First-principles data

Q: What does r2SCAN+rVV10 give for tetragonal Pb₄MgS₃Se₂ [I4mm] (+4.5% shear strain between [100] and [001]) (remark: doubtful: the cells may differ in a second way, such as a distortion that only some of them made, so their differences needn't come from the stated change)?
A: The harmonic mean of the directional hole effective masses is 0.283 mₑ.

Task: estimate the SCAN+rVV10 result for monoclinic LuAgTeSe [P2/m].
Answer: harmonic mean of the directional hole effective masses 0.198 mₑ

Q: What does LAK give for Ba2ScBiO6 [Fm-3m] (remark: doubtful)?
A: The harmonic mean of the directional hole effective masses is 1.246 mₑ.

Task: estimate the HSE06+D3 result for C4H12Br4FeAs [F-43m].
Answer: harmonic mean of the directional hole effective masses 1.569 mₑ and largest single-site spin moment (m_max) 3.949 Bohr magnetons